First-principles data

WC predicts that Al3As2Sb [P3m1] (+0.5% biaxial strain in the (0001) plane) has a hole eff. mass (directional harmonic avg.) of 0.265 m_e.

GLLB-SC gives WSeTe [P-6m2] (+3% biaxial strain in the (0001) plane) (remark: doubtful) a hole eff. mass (directional harmonic avg.) of 0.543 m_e.

GGA-PBE gives CdZnW2O8 [P2] (+3% biaxial strain in the (100) plane) (remark: doubtful) a hole eff. mass (directional harmonic avg.) of 1.196 m_e.

PBE+D3 gives AlBNAs [P-6m2] (-0.5% biaxial strain in the (0001) plane) (remark: doubtful) a hole eff. mass (directional harmonic avg.) of 0.219 m_e.